Calculated properties

crystal & space group & case & functional & surface energy [J/m2] \\
\hline
Zr3NbGa2C2 (11-20) & P3m1, trigonal & 8.1 Å film & r²SCAN & 2.1 \\
Zr2NiP2 & P63/mmc & (11-20) surface, 3.7 Å film & r2SCAN+rVV10 & 2.1 \\
Au8ZnAl2 & P-1 & (001) surface, 13.2 Å film & r²SCAN & 0.9 \\
Sc3RhCo2Ge3 (010) & Amm2, orthorhombic & 16.6 Å film & PBEsol & 2.2 \\